Calculated properties

r²SCAN run on hexagonal AlHf4N2S (space group No. 187) finished: volume = 15.0 Å³ per atom
r2SCAN+U run on trigonal Br6KPuU (space group No. 163) finished: volume = 39.7 Å³ per atom